{"formula": "hydroxylated ZnO (wurtzite) (0001), 5.6 bridging OH/nm^2", "case": "reaction O-H* + O-Zn(OH)* → (O)2Zn* + H2O (condensation; following O-H* + ZnMe2 → O-ZnMe* + CH4 and then O-ZnMe* + H2O → O-Zn(OH)* + CH4; the grafted Zn is bonded to one O and one OH of the surface), 1.08 nm² surface cell", "xc": "r2SCAN+rVV10", "remark": "the polar slab has an unscreened field", "Bader charge of the reacting H atom at the transition state [e]": 0.63}